First-principles data

formula, space group, system, method, remark, result
the reaction CH2NH* → CH2N* + H* on Pt(111), -, -, r2SCAN+rVV10//rev-vdW-DF2, not checked against measurements, reaction energy for separately adsorbed reactants and products 0.01 eV
an isolated pair of neutral B and Ar atoms, -, "lowest electronic state found, relative to the separate atoms", scalar-relativistic ωB97M-V, not checked against measurements, interaction energy at a separation of 0.07 Å 11575.1 eV; interaction energy at a separation of 0.1 Å 6864.9 eV; interaction energy at a separation of 0.125 Å 4838.8 eV; interaction energy at a separation of 0.15 Å 3594.4 eV; interaction energy at a separation of 0.2 Å 2190.8 eV; interaction energy at a separation of 0.25 Å 1429.5 eV
CdTe, F-43m, "As on Te's site at the coherent twin boundary on (111), a rotation twin, charge -1", DFT (r2SCAN), -, "Q_Bader(As), site nearest the fault plane -0.74 e; nearest-neighbor distance of As on the site nearest the fault plane 2.582 Å; QTAIM charge of As at a site remote from the fault -0.74 e; dNN(As) far from the fault 2.58 Å"
monoclinic HfO2, #14, "V_O–Mg_Hf, charge +1, spin 1/2, on the O site with 3 Hf at a mean 2.08 Å, about C1 symmetry, nucleus: Hf with 7 O at 2.04 to 2.28 Å, 2.28 Å from the atom with the most spin", r2SCAN on HSE06 geometries, this charge is never the stable one, local spin population from Voronoi analysis -0.010 electrons
bare α-Al2O3(0001), -, "C atom (bonded to H and 2 C, and to Al of the surface) of intact adsorbed benzene, coverage 0.73 per nm²", r2SCAN ΔSCF on r2SCAN+rVV10 geometries, not checked against measurements, core-level C 1s binding-energy shift (relative to C bonded to H and 2 C in gaseous C6H6) 0.25 eV; initial-state part of the C 1s shift (relative to C bonded to H and 2 C in gaseous C6H6) 1.12 eV; final-state (screening) part of the C 1s shift (relative to C bonded to H and 2 C in gaseous C6H6) -0.87 eV
gaseous C2F5CH=CH2⁺, -, "doublet, cation of: 3,3,4,4,4-pentafluoro-1-butene", ωB97X-D3(BJ), -, integrated spin density on the CH2 fragment (Hirshfeld partitioning) 0.47; integrated spin density on the CH fragment (Hirshfeld partitioning) 0.41; Hirshfeld spin population on each C atom that bears no H 0.04; minimum Hirshfeld spin population on any F atom 0.00; highest Hirshfeld atomic spin density on any F atom 0.02
the gas-phase ion-pair formation e⁻ + AlMe(SiMe3) → AlMe⁺ + SiMe3⁻ + e⁻, -, -, ωB97M-V//ωB97X-D3(BJ), not checked against measurements, thermodynamic energy threshold E_thr at 0 K 8.10 eV
splitting of surface-bound SiH3 into surface-bound SiH2 and one hydrogen adatom on the molybdenum/silicon-terminated (110) face of tetragonal MoSi2, -, -, rev-vdW-DF2, -, "length of the breaking Si-H bond in the transition state 2.51 Å; imaginary frequency of the transition state (magnitude, rigid slab) 174 cm^-1; transition-state net Bader charge of the adsorbate -0.36 e; ZPVE correction to the forward barrier height -0.07 eV"
wurtzite Al0.75Sc0.25N:Zr with 6.25% cation-site substitution and 2.08% of cation sites vacant for charge compensation, -, "(0001) film at -3% biaxial strain, one quasi-random Al32Sc12Zr3N48 cell", DFT-LDA, not checked against measurements, static dielectric constant perpendicular to c at fixed strain 9.87; static relative permittivity εr along c at constant strain 13.78
amorphous 1:1:4 indium-gallium-zinc oxide, -, "Zn atom (neighbours O at 1.93, 1.95 and 2.00 Å; H at 1.76 Å; nearest metal Zn at 3.08 Å; 1.76 Å from the defect) at an O vacancy holding one H (charge +1; as H on metal; the missing O was bonded to 1 In and 3 Zn; nearest metals Zn at 1.9 Å, Zn at 1.9 Å, Zn at 1.9 Å, In at 2.4 Å and Zn at 3.4 Å)", HSE06 on r2SCAN geometries, such values missed their lab check; a learned potential made the glass, ⁶⁷Zn quadrupole coupling C_Q (eQV_zz/h) 19.7 MHz; η (EFG) 0.66
otherwise Cl-terminated Si(001)-(2×1) with rebonded SB steps, -, "reaction Cl* + H* → HCl(g) (recombinative desorption) at two neighbouring rebonded atoms at a step's foot (Si-Cl and Si-H), 4.73 nm² cell", HSE06-D3(BJ)//r2SCAN+rVV10 with a CCSD(T) cluster correction, not checked against measurements, surface reaction energy excluding product desorption 2.95 eV
pristine (101) facet of anatase TiO2, -, "F atom (in C5HF6O2; bonded to C; one of 6 alike) of reacted hexafluoroacetylacetone (enol) (split into C5HF6O2 (on Ti) and H (on O)), coverage 0.86 per nm²", HSE06 ΔSCF on r2SCAN+rVV10 geometries, "its lab check passed, but had no case like this; other products may be lower", F 1s core-electron binding energy (CEBE) from the adsorbate-free substrate's vacuum level on a scale anchored to one measured line 693.48 eV
CrB-type HfNi, -, "r2SCAN structure, axes a < c < b", HSE06 + Boltzmann transport with a constant mean free path, not checked against measurements, "three-axis average of the transverse orbital MR at a field-mean free path product of 100 T nm 0.93 %; three-axis average of the transverse orbital MR at a field-mean free path product of 1000 T nm 33 %; orbital contribution to the longitudinal magnetoresistance at Bλ = 100 T nm, averaged over x, y and z 0.50 %; orbital contribution to the longitudinal magnetoresistance at Bλ = 1000 T nm, averaged over x, y and z 16 %"
Zr2Al, #140, r2SCAN structure, r2SCAN + Boltzmann transport with a constant relaxation time, this method missed its lab check on Hall coefficients for a constant mean free path, "initial slope dρ_H/dB of the ordinary Hall resistivity for B ∥ a at 295 K (negative if electron-like) 1.13 ×10⁻¹⁰ m³/C; normal Hall coefficient at 295 K in a weak magnetic field parallel to c (negative for n-type conduction) 3.52 ×10⁻¹⁰ m³/C; ordinary ⟨RH⟩ (295 K, B → 0, orientation average) 1.93 ×10⁻¹⁰ m³/C"
solid Ti(C5Me5)2(NH2), -, "molecular crystal, space group P21/c, 4 formula units per primitive cell", rev-vdW-DF2, -, density 1.198 g cm⁻³; lattice repeat distance along the unique axis 13.534 Å
a-GaZnO (Ga:Zn = 5:1), -, "Ga atom (bonded to 5 O at 1.87 to 2.09 Å), defect-free, quenched sample 1", r2SCAN with semicore states, such values missed their lab check; a learned potential made the glass, ⁷¹Ga C_Q -26.8 MHz
aqueous [In(C10H12N2O8)(OH)]²⁻ ion, -, "capped trigonal prismatic, singlet, ligand bound by 2 amine N and 4 carboxyl O; ligand, in any protonation state: ethylenediaminetetraacetate", ωB97M-V/SMD//B3LYP-D4 with 12 explicit outer waters, -, total IAO charge on the outer water molecules -0.67 e
"hydroxylated (-111) surface of monoclinic ZrO2, with 4.5 bridging OH groups per nm²", -, "(cyclopentadienyl)trimethoxohafnium adsorbed, 1.33 nm² cell", transition-state theory on ωB97M-V//r2SCAN+rVV10, not checked against measurements; includes a rearrangement of the surface, Arrhenius E_des for intact molecular desorption at 250 °C 3.63 eV; log10 of the molecular desorption rate constant in s⁻¹ at 150 °C -19.4; log10 of the molecular desorption rate constant in s⁻¹ at 250 °C -11.1; log10 of the molecular desorption rate constant in s⁻¹ at 350 °C -5.5; log10 of the molecular desorption rate constant in s⁻¹ at 450 °C -1.5
diamond (C), -, "F_C, net spin 1 μB at charge 0 and 2 μB at charge -1", DD-r2SCAN, may be a broken-symmetry spin state, "configuration-coordinate difference ΔQ between the q = 0 and q = -1 equilibrium geometries 0.42 amu^½ Å; max. atomic displacement, 0/-1 0.06 Å"
gaseous BF2(NH3)⁻, -, "singlet, in loosely held pieces, anion of: amminedifluoroboron", ωB97X-D3(BJ), -, ZPVE 1.141 eV; harmonic frequency of the softest vibrational mode 49 cm^-1; highest harmonic frequency ω_max 3586 cm^-1
RuO(Me-amd)* → Ru(Me-amd)* + O* on Ru(0001), -, "Me-amd: N,N'-dimethylacetamidinate", harmonic transition-state theory on r2SCAN+rVV10//rev-vdW-DF2, the same calculation in rev-vdW-DF2 missed its lab check on barriers, "log10(k1/s⁻¹), forward step, T = 200 °C 7.4; log10(k1/s⁻¹), forward step, T = 300 °C 8.4; log10(k1/s⁻¹), forward step, T = 400 °C 9.0; log₁₀(k_−1/s⁻¹), reverse step, per site with θ = 1 for each reacting adsorbate, T = 300 °C 6.0"
a-InGaO (In:Ga = 1:1), -, "Ga atom (bonded to 4 O; 3.67 Å from the defect) at an O vacancy (charge 0; the missing O was bonded to 2 In and 1 Ga; nearest metals Ga at 1.7 Å, In at 1.9 Å, In at 2.0 Å, Ga at 3.7 Å and In at 3.7 Å)", LAK on r2SCAN geometries, "such values missed their lab check; a learned potential made the glass; the structure isn't a minimum in HSE06; the sign means little, as η is near 1", ⁷¹Ga C_Q -4.7 MHz
a-InGaZnO4 (cooling rate 3 K/ps), -, "O atom (bonded to 2 In and 1 Ga; 2.43 Å from the defect) at an O vacancy (charge +2; the missing O was bonded to 2 In and 1 Zn; nearest metals In at 2.2 Å, Zn at 2.5 Å, Ga at 2.9 Å, In at 3.4 Å and Zn at 3.5 Å)", DFT (r2SCAN), such values missed their lab check; a learned potential made the glass, C_Q(¹⁷O) 4.50 MHz; η (EFG) 0.59
amorphous SiO2 surface bearing 4.1 OH groups per nm², -, "reaction O-[C6H15Si]* + MoCl5 → O-MoCl4* + [C6H15Si]Cl at a full inhibitor layer of (tert-butyl)(dimethylamino)dimethylsilane (bound by SiMe2(tBu)(NMe2) + H* → SiC6H15* + C2H7N; 2.1 per nm²), 1.45 nm² cell", rev-vdW-DF2//r2SCAN+rVV10, not checked against measurements; a higher saddle may lie on the way; one patch of a glass that a learned potential made; the slab has a lower form, TS energy relative to separated reactants 2.49 eV; ΔE‡ (from the adsorbed state) 3.14 eV
the gas-phase dissociative ionization e⁻ + Et2S2 → CH3CHSSCH2CH3 + H⁺ + 2 e⁻, -, parent molecule: diethyl disulfide, PBE0-D3(BJ)//ωB97X-D3(BJ), not checked against measurements, thermodynamic energy threshold E_thr at 0 K 17.44 eV
gaseous AlMe2(SiCl3), -, name: dimethyl(trichlorosilyl)aluminium, ωB97M-V//ωB97X-D3(BJ), -, RMS radius of the orbital vacated by vertical ionization 2.3 Å
the reaction H2* → 2 H* on Mo(110) precovered with 5.3 Cl per nm², -, 1.12 nm² cell, harmonic transition-state theory on r2SCAN+rVV10//rev-vdW-DF2, the same calculation in rev-vdW-DF2 missed its lab check on clean surfaces' barriers, "log10(k1/s⁻¹), forward step, T = 200 °C 13.0; log10(k1/s⁻¹), forward step, T = 300 °C 13.1; log10(k1/s⁻¹), forward step, T = 400 °C 13.0; log₁₀(k_−1/s⁻¹), reverse step, per site with θ = 1 for each reacting adsorbate, T = 300 °C 3.9; log10(reaction probability per collision from the gas) at 300 °C, site blocking by the layer ignored -0.2"
the gas-phase dissociative ionization e⁻ + N2F2 → NF⁺ + NF + 2 e⁻, -, parent molecule: difluorodiazene, ωB97M-V//ωB97X-D3(BJ), -, thermodynamic energy threshold E_thr at 0 K 16.14 eV
reaction of adsorbed N2H4 with adsorbed Cl to give adsorbed NH2NH and adsorbed HCl on Rh(111) pre-covered with 4.0 Cl atoms per nm², -, 1.01 nm² cell, r2SCAN+rVV10//rev-vdW-DF2, the same calculation in rev-vdW-DF2 missed its lab check on clean surfaces' barriers; an adsorbed state may be short-lived; the slab's lower magnetic state isn't used, reverse activation barrier from the separately adsorbed products 0.26 eV
the aqueous cleavage of the Sb-O bond of Sb(OH)2-OSb(OH)2 (a cluster model of the native oxide of a III-V compound of Sb) by OH⁻, -, "3 further explicit waters, etchant at 1 mol/L, associative path", B3LYP-D4/C-PCM, this method missed its lab check, free energy difference at 25 °C between the two points that fix the ωB97M-V barrier (upper minus lower) 26.8 kJ mol⁻¹
"freestanding Hf0.5Zr0.5O2 membrane with (101) faces and 8 cation layers, derived from the polar oIII polymorph (Pca2_1)", -, "polar axis c, Hf and Zr in alternate planes, with 4 H2O taken up on each face and 1 × (H⁺ taken off on the positive face and H⁺ added on the negative face) per 37 Å² cell", r2SCAN+rVV10, not checked against measurements, average bond length of OH coordinated to 3 cations on the positively polarized surface 2.27 Å; average QTAIM charge of OH with 3 cation neighbors at the surface with positive polarization charge -0.69 e; d_avg(H2O–cation) for 1-coordinate H2O at the positive polar surface 2.29 Å; mean Bader charge of H2O ligands bound to 1 cation on the face at the positive end of the polarization 0.01 e
Ge-substituted brookite TiO2 (6 Ge replacing Ti per 8 formula units), -, "one quasi-random cell, stress-free, space group Pc", r2SCAN+rVV10, not checked against measurements; the brookite cell's phonons weren't tested, shortest unit-cell edge 5.039 Å; intermediate lattice parameter 5.317 Å; lattice constant along the longest crystallographic axis 8.889 Å; formula-unit volume 29.77 Å³; largest deviation of an atom from its ideal position 0.07 Å